First-principles data

Σ3 (441)/(225)[1-10] ATGB in CsCl-type RhAl / PBEsol (remark: not checked against measurements) / work of separation: 3.23 J/m²
the Σ7 (321) twin boundary in B20 CoSi / RPBE (remark: not checked against measurements) / work of separation: 2.81 J/m²
Ru(0001)/H/Ru(0001) sandwich (hcp Ru, 7 H atoms per nm²), lower layer first, close-packed rows parallel / r2SCAN (remark: this method missed its lab check; an idealized interface) / work of separation (at the weakest cut): 4.59 J/m²
the CsCl-type RuAl(110) / 14.3 O atoms per nm² / CsCl-type RuAl(110) junction, listed from the bottom up, close-packed rows parallel / PBEsol (remark: the same calculation in r2SCAN missed its lab check; an idealized interface; the parted faces rebuild; a lower structure may exist) / work of separation (at the weakest cut): 1.79 J/m²
the Σ43 (335)[1-10] symmetric tilt grain boundary in fcc Ir / r2SCAN (remark: not checked against measurements; may depend on the cell's size) / work of separation: 4.39 J/m²
the Σ35 (513)[11-2] symmetric tilt grain boundary in rock-salt HfN / RPBE (remark: not checked against measurements) / work of separation: 2.25 J/m²
Σ17(410)[001] STGB in rocksalt TaC / r2SCAN (remark: not checked against measurements) / work of separation: 1.99 J/m²
[010](201) symmetrical tilt boundary in rutile-type TiO2 / HSE06 (remark: not checked against measurements; may depend on the cell's size) / work of separation: 1.02 J/m²